Calculations on p-type conduction in MgCaBaAsP [No. 36] with HSE06+SOC yield a Seebeck coefficient at 300 K (doping 1e+18 per cm³) of 427 μV/K, a Seebeck coefficient at 300 K (doping 1e+19 per cm³) of 238 μV/K, a Seebeck coefficient at 300 K (doping 1e+20 per cm³) of 98 μV/K and a Seebeck coefficient at 300 K (doping 1e+21 per cm³) of 27 μV/K. Calculations on electrons in the conduction band of Au2AsP2 [No. 12] with r2SCAN+SOC (remark: The undoped crystal's own electrons and holes change the coefficient by 10 μV/K or more up to 10¹⁹ per cm³ at 300 K, up to 10²⁰ at 600 K and up to 10²⁰ at 900 K, and the second set's often at heavier doping and lower temperature too. Those values hang on the overlap, and on giving electrons and holes the same relaxation time. r2SCAN can close a real gap. HSE06 gives these bands no gap) yield a Seebeck coefficient at 300 K (doping 1e+18 per cm³) of -4 μV/K, a Seebeck coefficient at 300 K (doping 1e+19 per cm³) of -8 μV/K, a Seebeck coefficient at 300 K (doping 1e+20 per cm³) of -29 μV/K and a Seebeck coefficient at 300 K (doping 1e+21 per cm³) of -27 μV/K. Calculations on electrons in the conduction band of cadmium polonide [No. 216] with HSE06+SOC yield a Seebeck coefficient at 300 K (doping 1e+18 per cm³) of -81 μV/K and a Seebeck coefficient at 300 K (doping 1e+19 per cm³) of -58 μV/K. Calculations on electrons in the conduction band of WSr3N4 [No. 31] with HSE06+SOC yield a Seebeck coefficient at 300 K (doping 1e+18 per cm³) of -506 μV/K, a Seebeck coefficient at 300 K (doping 1e+19 per cm³) of -309 μV/K, a Seebeck coefficient at 300 K (doping 1e+20 per cm³) of -129 μV/K and a Seebeck coefficient at 300 K (doping 1e+21 per cm³) of -27 μV/K. With HSE06+SOC, we obtain for electrons in the conduction band of ScLaO2S [No. 99] a Seebeck coefficient at 300 K (doping 1e+18 per cm³) of -524 μV/K, a Seebeck coefficient at 300 K (doping 1e+19 per cm³) of -328 μV/K, a Seebeck coefficient at 300 K (doping 1e+20 per cm³) of -148 μV/K and a Seebeck coefficient at 300 K (doping 1e+21 per cm³) of -60 μV/K. With r2SCAN+SOC, we obtain for electrons in the conduction band of InBa2SbSe5 [No. 36] a Seebeck coefficient at 300 K (doping 1e+18 per cm³) of -338 μV/K, a Seebeck coefficient at 300 K (doping 1e+19 per cm³) of -165 μV/K, a Seebeck coefficient at 300 K (doping 1e+20 per cm³) of -98 μV/K and a Seebeck coefficient at 300 K (doping 1e+21 per cm³) of -21 μV/K. Calculations on p-type conduction in PbFCl-type samarium oxychloride with DFT-HSE06 yield a Seebeck coefficient at 300 K (doping 1e+18 per cm³) of 702 μV/K, a Seebeck coefficient at 300 K (doping 1e+19 per cm³) of 504 μV/K, a Seebeck coefficient at 300 K (doping 1e+20 per cm³) of 311 μV/K and a Seebeck coefficient at 300 K (doping 1e+21 per cm³) of 146 μV/K. With r2SCAN+SOC, we obtain for p-type conduction in Be3ZnSe4 [No. 215] a Seebeck coefficient at 300 K (doping 1e+18 per cm³) of 509 μV/K, a Seebeck coefficient at 300 K (doping 1e+19 per cm³) of 314 μV/K, a Seebeck coefficient at 300 K (doping 1e+20 per cm³) of 140 μV/K and a Seebeck coefficient at 300 K (doping 1e+21 per cm³) of 47 μV/K.